{"compound": "monoclinic ordered ZnS0.5Se0.5", "space_group": "Cm", "method": "GGA-PBEsol", "wavenumber of the lowest-lying optical phonon at the Brillouin zone centre (negative if imaginary) [cm⁻¹]": 59.34, "average electronic part of the relative permittivity": 6.720, "direction-averaged n(0)": 2.592}
{"compound": "tetragonal SnLiKN2", "space_group": "P-4m2", "system": "biaxially strained by -0.5% in the (100) plane", "method": "PET-OMat-S (machine-learned potential)", "wavenumber of the lowest-lying optical phonon at the Brillouin zone centre (negative if imaginary) [cm⁻¹]": 88.22}
{"compound": "orthorhombic ordered Ti0.5Zr0.5O2", "space_group": "Cmmm", "method": "PW91", "wavenumber of the lowest-lying optical phonon at the Brillouin zone centre (negative if imaginary) [cm⁻¹]": -203.9}
{"compound": "monoclinic BiAsN2F2", "space_group": "C2/c", "method": "PET-MAD-S 1.6+D3(BJ) (machine-learned potential)", "wavenumber of the lowest-lying optical phonon at the Brillouin zone centre (negative if imaginary) [cm⁻¹]": 64.45}
{"compound": "monoclinic HfSSe", "space_group": "C2/m", "system": "at 6 GPa", "method": "PET-MAD-S 1.6+D3(BJ) (machine-learned potential)", "wavenumber of the lowest-lying optical phonon at the Brillouin zone centre (negative if imaginary) [cm⁻¹]": 59.51}
{"compound": "Mg5In3", "space_group": "P3m1", "method": "PET-OMat-S (machine-learned potential)", "wavenumber of the lowest-lying optical phonon at the Brillouin zone centre (negative if imaginary) [cm⁻¹]": 18.23}
{"compound": "aluminum nitride", "method": "PBEsol+D3(BJ)", "wavenumber of the lowest-lying optical phonon at the Brillouin zone centre (negative if imaginary) [cm⁻¹]": 234.3}
{"compound": "cubic Ir2TiZn", "space_group": "Fm-3m", "system": "biaxially strained by -0.8% in the (111) plane", "method": "GGA-PBE", "wavenumber of the lowest-lying optical phonon at the Brillouin zone centre (negative if imaginary) [cm⁻¹]": 161.3}
{"compound": "tetragonal InAgPt2", "space_group": "P4/mmm", "method": "MACE-MPA-0 (machine-learned potential)", "wavenumber of the lowest-lying optical phonon at the Brillouin zone centre (negative if imaginary) [cm⁻¹]": 79.59}
{"compound": "trigonal ZrHf2Se6", "space_group": "P-3m1", "system": "biaxially strained by -0.8% in the (0001) plane", "method": "PBE+D3(BJ)", "wavenumber of the lowest-lying optical phonon at the Brillouin zone centre (negative if imaginary) [cm⁻¹]": 20.86}
{"compound": "monoclinic NiSbSe4", "space_group": "P2/m", "method": "PET-OMat-S (machine-learned potential)", "remark": "doubtful: it relaxed to a cell whose proportions differ from the given one's by over 8%", "wavenumber of the lowest-lying optical phonon at the Brillouin zone centre (negative if imaginary) [cm⁻¹]": 69.84}
{"compound": "rhombohedral In4C3", "space_group": "R-3m", "method": "SevenNet-0 (machine-learned potential)", "wavenumber of the lowest-lying optical phonon at the Brillouin zone centre (negative if imaginary) [cm⁻¹]": 57.44}